First-principles data

Calculations on PdAu2Sn2 [C2/c] with DFT-PBEsol yield a shear modulus (Hill average) of 22.40 GPa, a Young's modulus (Hill average) of 63.10 GPa, a Poisson's ratio (Hill average) of 0.409, a longitudinal speed of sound in a polycrystal of 3.390 km/s, a transverse speed of sound in a polycrystal of 1.332 km/s and an elastic Debye temperature of 167.2 K.
Calculations on neutral sulfur on the selenium site (site 1 of 3) in Pb8Sn2S5Se5 [P-1] (40-atom cell, from the pure elements) with rev-vdW-DF2 (remark: doubtful: it includes the strain energy of another functional's geometry) yield a formation energy of -0.30 eV.
Calculations on a neutral vacancy on the rhodium sublattice (site 2 of 3) in Ca2Rh4InSb3 [P-4m2] (30-atom cell) with DFT-PBEsol yield a density of states within about 0.4 eV of the Fermi level of 0.582 states/eV per atom.
Calculations on substitutional iodine on the selenium site (site 1 of 8) in Ta2WMoSe8 [P3m1] (1 in 24) with SevenNet-0 (machine-learned potential) (remark: doubtful: it includes the strain energy of another functional's geometry) yield a substitution energy of 0.58 eV.
With vdW-DF2, we obtain for a (10-11)-oriented Cu2HfP2 surface [P-3m1] (8.6 Å film) a density of states within about 0.2 eV of the Fermi level of 0.433 states/eV per atom.
Calculations on a (010)-oriented Ba2Cu3O5 surface [Immm] (3.9 Å film) with HISS (remark: doubtful) yield a work function of 2.71 eV.
With DFT-r2SCAN, we obtain for cubic CsVF3 a lattice constant a of 4.266 Å.
Calculations on Pb substituting for Al (site 2 of 2) in Ga3Al4N7 [C2/m] (1 in 16) with DFT-PBEsol yield a substitution energy of 7.81 eV.
Calculations on substitutional chromium on the titanium site in HfZr2TiN4 [P-6m2] (1 in 4) with r²SCAN+rVV10 yield a spin polarisation near the Fermi level of 10.84 %, a net spin moment of the cell of 2.978 μB and a largest spin moment on one atom of 2.284 μB.
With GAM, we obtain for P substituting for Se in ZrGaSe [P4/nmm] (1 in 8) a density of states within about 0.4 eV of the Fermi level of 0.461 states/eV per atom.
Calculations on a sheet of Sn3ZnO4 [Amm2] (1 layer) with rVV10 yield an electron effective mass of 0.81 m_e.
With DFT-PBEsol, we obtain for substitutional bismuth on the antimony site in SrBeSbH [P3m1] (1 in 9) a computed widest gap near the Fermi level of 1.395 eV and a computed gap between filled and empty levels of 1.395 eV.
With vdW-DF3-opt2, we obtain for a neutral Be vacancy (14-fold site) in Be12Nb [I4/mmm] (52-atom cell) a density of states within about 0.4 eV of the Fermi level of 0.225 states/eV per atom.
Calculations on Ru3Co4Rh [Pmm2] with MACE-MPA-0 (machine-learned potential) yield a bulk modulus of 237 GPa.
Calculations on a (100) slab of Zr2PtSi2Ge (about 8 Å thick (on the ordered crystal's own axes), with Ti for the outermost Ge) with DFT-PBEsol yield a density of states within about 0.2 eV of the Fermi level of 0.702 states/eV per atom, a spin polarisation near the Fermi level of -9.39 % and a largest spin moment on one atom of 0.731 μB.
With PET-OMat-S (machine-learned potential), we obtain for Co3NiB4 [Pm] a bulk modulus of 284 GPa.